Simulation summary

Within LAK on r²SCAN geometries, an O atom (bonded to 1 In and 3 Zn; 3.55 Å from the defect) at interstitial H (charge -1; as H on metal; nearest metals Ga at 1.7 Å, Zn at 1.7 Å, Zn at 3.4 Å, In at 3.6 Å and Zn at 3.6 Å) in underdense amorphous InGaZnO4 of density 4.75 g/cm³ (remark: such values missed their lab check; a learned potential made the glass; usually not the lowest form at this charge; the sign means little, as η is near 1) is found to have a ¹⁷O NMR quadrupolar coupling parameter C_Q of 2.74 MHz.

Trimethylaluminium adsorbed on a full inhibitor layer of acetic acid (bound by AcOH + OH* → C2H3O2* + H2O; 3.4 per nm²) on a-SiO2 (4.1 OH/nm²) (supercell area 1.45 nm², p_gas = 10 Pa) was studied in transition-state theory on rev-vdW-DF2//r²SCAN+rVV10 (remark: not checked against measurements; one patch of a glass that a learned potential made; the slab has a lower form; with estimated vibrations), where its common logarithm of the fraction of sites occupied by the intact molecule at equilibrium at 250 °C, disregarding reactions equals -4.5.